Calculated properties

r²SCAN-D4/SMD//B3LYP-D4 gives the aqueous cleavage of the Si-O bond of Si(OSiH3)2(OH)-OSiH3 (a cluster model of SiO2) by water (helped by acetic acid) (3 further explicit waters, etchant at 1 mol/L, associative path) (remark: this method missed its lab check) a Gibbs free energy barrier at 25 °C (largest rise from the reactants or any preceding minimum) of 71.1 kJ/mol and a base-10 logarithm of the per-bond Eyring rate in s⁻¹ at 25 °C and an etchant concentration of 1 mol L⁻¹ of 0.3.